Simulation summary

Ba2Sr2O3 in Cmm2
functional: hybrid DFT (HSE06)
mass density: 4.089 g/cm^3
average distance from each atom to its closest neighbor: 2.462 Å
lattice parameter a: 8.232 Å
lattice parameter b: 8.397 Å
c lattice constant: 5.850 Å
mean separation ⟨d⟩ between barium and its 3 closest neighbors: 2.556 Å

Ba2Sc2O5 in C2/m
functional: SevenNet-l3i5 (machine-learned potential)
E_f: -3.1 eV per atom

CdF₆Rh in R3̄, constrained to the HgRhF₆ lattice
functional: vdW-DF-C09
electronic DOS in a window of about ±0.2 eV centered on the Fermi energy: 0.851 states/eV per atom
spin polarization near the Fermi level: -95.16 %
max. atomic spin moment ms: 0.637 μB

Al₂GaNP₂ in Imm2
functional: PET-OMAD-S+D3(BJ) (machine-learned potential)
E_f: -0.6 eV per atom